AlN(10-10), with one OH on each top Al and one H on each top N, recoil ejection of H from the surface, kick along the outward normal to the H atom, which has 1 H-O bond to the surface and is outermost, 0.93 nm² cell at 0 K, one trajectory after a recoil of 6.419 eV by r²SCAN molecular dynamics → force on hydrogen directed back towards the surface at 1.61 fs 5.51 eV/Å, force on hydrogen directed back towards the surface at 3.69 fs 5.07 eV/Å, force on hydrogen directed back towards the surface at 7.36 fs 1.44 eV/Å, force on hydrogen directed back towards the surface at 15.4 fs -0.03 eV/Å, force on hydrogen directed back towards the surface at 23.04 fs 0.03 eV/Å, force on hydrogen directed back towards the surface at 32.24 fs 0.02 eV/Å